{"formula": "free-standing monolayer 1H-MoSe2 with O in place of one Se of the upper face", "case": "in a periodic sheet of 81 atoms", "xc": "HSE06-D3(BJ) on r2SCAN+rVV10 geometries", "computed gap between the filled and empty levels at Γ [eV]": 1.89}